First-principles data

- bare (010) surface of β-Ga₂O₃, reaction Ga* + AlCl3(g) → [1 Al in Ga's place]* + GaCl3(g) at a top Ga atom (originally bonded to 3 O), 1.37 nm² cell: HSE06-D3(BJ)//r2SCAN+rVV10 (remark: not checked against measurements; the surface is metastable, as it has a lower form) reaction energy of the conversion -1.33 eV
- bare anatase TiO₂(101) surface, reaction Ti* + MoF6(g) → [1 Mo in Ti's place, with 2 F adsorbed]* + TiF4(g) at a top Ti atom (originally bonded to 5 O), 1.55 nm² cell: rev-vdW-DF2//r2SCAN+rVV10 (remark: not checked against measurements) reaction energy of the conversion -1.96 eV
- bare wurtzite ZnO(10-10), reaction Zn* + HfCl4(g) → [1 Hf in Zn's place, with 2 Cl adsorbed]* + ZnCl2(g) at a top Zn atom (originally bonded to 3 O), 1.34 nm² cell: HSE06-D3(BJ)//r2SCAN+rVV10 (remark: not checked against measurements) reaction energy of the conversion -3.00 eV
- clean m-HfO₂(1̄11), reaction Hf* + GeCl4(g) → [1 Ge in Hf's place]* + HfCl4(g) at a top Hf atom (originally bonded to 6 O), 1.31 nm² cell: RPBE//r2SCAN+rVV10 (remark: not checked against measurements) reaction energy of the conversion 1.94 eV